Relaxed structures from a DFT study of the reaction SiH4* → SiH3* + H* on Si-terminated CoSi2(111) precovered with 3.4 acac per nm²

They can include metastable forms and reference structures, such as a clean host or a free molecule. Learned potentials proposed many of the starting structures, and made any amorphous part.

A slab (C25Co48H35O10Si96), relaxed in rev-vdW-DF2 with the first 72 atoms held:
214
Lattice="13.1029 0 0 -6.5515 11.3475 0 0 0 30" pbc="T T F"
Si 4.368 0 6
Si 10.919 0 6
Si 1.092 1.891 6
Si 7.643 1.891 6
Si -2.184 3.783 6
Si 4.368 3.783 6
Si 1.092 5.674 6
Si 7.643 5.674 6
Si -2.184 7.565 6
Si 4.368 7.565 6
Si -5.46 9.456 6
Si 1.092 9.456 6
Co 2.184 0 6.772
Co 8.735 0 6.772
Co -1.092 1.891 6.772
Co 5.46 1.891 6.772
Co 2.184 3.783 6.772
Co 8.735 3.783 6.772
Co -1.092 5.674 6.772
Co 5.459 5.674 6.772
Co -4.368 7.565 6.772
Co 2.184 7.565 6.772
Co -1.092 9.456 6.772
Co 5.459 9.456 6.772
Si 0 0 7.544
Si 6.551 0 7.544
Si 3.276 1.891 7.544
Si 9.827 1.891 7.544
Si 0 3.783 7.544
Si 6.551 3.783 7.544
Si -3.276 5.674 7.544
Si 3.276 5.674 7.544
Si 0 7.565 7.544
Si 6.551 7.565 7.544
Si -3.276 9.456 7.544
Si 3.276 9.456 7.544
Si 2.184 0 9.088
Si 8.735 0 9.088
Si -1.092 1.891 9.088
Si 5.46 1.891 9.088
Si 2.184 3.783 9.088
Si 8.735 3.783 9.088
Si -1.092 5.674 9.088
Si 5.459 5.674 9.088
Si -4.368 7.565 9.088
Si 2.184 7.565 9.088
Si -1.092 9.456 9.088
Si 5.459 9.456 9.088
Co 0 0 9.861
Co 6.551 0 9.861
Co 3.276 1.891 9.861
Co 9.827 1.891 9.861
Co 0 3.783 9.861
Co 6.551 3.783 9.861
Co -3.276 5.674 9.861
Co 3.276 5.674 9.861
Co 0 7.565 9.861
Co 6.551 7.565 9.861
Co -3.276 9.456 9.861
Co 3.276 9.456 9.861
Si 4.368 0 10.633
Si 10.919 0 10.633
Si 1.092 1.891 10.633
Si 7.643 1.891 10.633
Si -2.184 3.783 10.633
Si 4.368 3.783 10.633
Si 1.092 5.674 10.633
Si 7.643 5.674 10.633
Si -2.184 7.565 10.633
Si 4.368 7.565 10.633
Si -5.46 9.456 10.633
Si 1.092 9.456 10.633
Si 6.523 -0.001 12.167
Si 3.275 1.897 12.181
Si 9.834 1.883 12.179
Si 0 3.782 12.182
Si 6.551 3.769 12.177
Si 3.276 5.675 12.173
Si 9.832 5.656 12.175
Si -0.014 7.54 12.171
Si 6.564 7.558 12.175
Si 3.284 9.447 12.178
Si -3.294 9.453 12.186
Si 6.552 11.34 12.183
Co 4.348 0.011 12.942
Co 1.098 1.889 12.928
Co 7.634 1.877 12.94
Co -2.178 3.772 12.934
Co -2.196 7.552 12.934
Co 1.075 9.447 12.915
Co 4.367 3.781 12.967
Co 1.095 5.664 12.99
Co 7.656 5.659 12.95
Co 4.389 7.582 12.973
Co 7.625 9.451 12.969
Co 4.379 11.328 12.959
Si 5.468 5.677 13.611
Si 2.186 7.57 13.621
Si -1.108 9.454 13.643
Si 2.184 11.333 13.586
Si -1.091 1.891 13.714
Si 5.462 1.885 13.724
Si 2.188 3.783 13.697
Si 8.742 3.759 13.69
Si -1.104 5.666 13.7
Si 8.728 7.56 13.681
Si -4.387 11.346 13.71
Si 5.473 9.461 13.786
Si 1.094 1.924 15.215
Si 1.035 9.444 15.218
Si 4.308 0.009 15.258
Si 10.973 0.016 15.283
Si 7.636 1.861 15.269
Si 4.357 3.761 15.298
Si 10.93 3.758 15.276
Si 7.688 5.611 15.277
Si -2.18 7.561 15.254
Si 4.421 7.594 15.294
Si 7.638 9.43 15.309
Si 1.029 5.656 15.361
Co 5.487 5.672 15.842
Co 2.19 11.318 15.802
Co 2.185 7.553 15.877
Co -1.131 9.473 15.915
Co -1.07 1.867 16.026
Co 5.45 1.883 16.044
Co 8.749 3.714 15.98
Co 2.151 3.793 15.993
Co -1.151 5.687 15.988
Co -4.336 7.516 15.95
Co -4.45 11.338 16.021
Co 5.47 9.445 16.141
Si 3.212 9.438 16.456
Si 3.336 5.712 16.613
Si -3.289 9.447 16.646
Si -0.01 11.314 16.641
Si 3.257 1.873 16.653
Si 9.852 1.866 16.744
Si 6.582 3.763 16.701
Si 6.614 7.489 16.708
Si 0.05 7.644 16.701
Si -0.112 3.762 16.808
Si 9.722 5.591 16.826
Si 0.229 0.475 17.195
H -1.622 6.655 17.936
O 5.881 10.473 18.034
H 1.988 4.199 18.067
O 6.495 4.724 18.186
O 0.534 11.196 18.298
O 9.379 1.26 18.352
O 3.547 6.011 18.377
O 6.756 7.608 18.436
O 0.239 7.987 18.501
O -0.331 3.827 18.634
O 9.466 5.671 18.649
O 0.934 1.084 18.738
C 1.774 4.681 19.044
C -1.729 6.907 19.007
H 3.296 10.051 19.03
H 4.782 0.888 19.219
H 4.399 8.679 19.217
C 5.344 10.596 19.245
H 4.45 3.395 19.299
C 2.655 5.705 19.31
C 6.038 4.812 19.403
C -0.661 7.684 19.417
C 6.814 0.384 19.458
C 8.98 1.622 19.544
C 0.509 4.32 19.512
C -2.852 6.277 19.518
H 9.715 3.59 19.61
C 4.202 9.705 19.566
C 6.769 7.2 19.68
H -1.522 10.583 19.757
C 5.397 0.262 19.905
C 0.501 0.865 19.945
H 5.946 2.78 20.01
C 5.288 3.659 19.968
C 7.792 1.138 20.119
C 6.31 5.968 20.147
C 12.453 0.103 20.192
H 10.867 2.375 20.175
C 9.806 2.665 20.21
H 2.318 7.614 20.172
H -4.812 8.571 20.259
C 2.668 6.618 20.489
C 7.313 8.221 20.634
H 3.993 9.707 20.645
H 1.913 2.273 20.735
H 0.289 9.095 20.717
H 6.669 9.112 20.675
H 3.704 6.73 20.846
C -0.437 8.274 20.778
H 5.237 0.59 20.941
C 0.011 4.445 20.917
C 1.386 1.36 21.044
H 4.897 3.876 20.972
H 8.816 5.841 21.04
C -3.235 6.138 20.959
H 7.558 1.496 21.123
H -0.746 3.675 21.119
H -0.468 5.425 21.067
H 12.059 0.062 21.208
H 9.487 2.863 21.243
H 6.158 5.895 21.227
H -1.38 8.652 21.2
H 2.154 0.592 21.252
H 2.036 6.253 21.307
H -2.622 5.359 21.44
H -3.067 7.074 21.512
H -0.045 7.52 21.481
H 0.83 4.348 21.642
H 7.431 7.818 21.648
H 0.827 1.535 21.974
